compound & system & functional & remark & thermodynamic transition level ε(+2/+1) relative to the valence band maximum of amorphous InGaZnO4 [eV] \\
\hline
an O vacancy near the interface of amorphous SiO2 on amorphous InGaZnO4 & 1.6 Å into the amorphous SiO2 from interface 1 & r2SCAN & one site in one model; one charge is only metastable; a nearby site is lower; a lower state of another sort isn't counted; the same calculation in HSE06 missed its lab check & 3.90 \\